Calculated properties

We ran r2SCAN meta-GGA on MgSiAs$_2$O$_8$ [Amm2] and found that its mean electron effective mass is 0.41 electron masses.
When Li8HfO6 [R-3] is calculated with PBE+U (remark: doubtful), the mean electron effective mass is 0.60 electron masses.